Calculated properties

Compound, System, Method, Remark, C_Q(¹⁷O) [MHz], ηQ
InGaZnO4 quenched into the amorphous state at 270 K ps⁻¹, "O atom (bonded to 1 In, 1 Ga and 1 Zn; 3.52 Å from the defect) at an O vacancy (charge 0; the missing O was bonded to 2 In and 1 Zn; nearest metals Zn at 1.7 Å, In at 1.8 Å, In at 2.3 Å, Ga at 3.2 Å and Ga at 3.2 Å)", DFT (r2SCAN), such values missed their lab check; a learned potential made the glass, 5.39, 0.42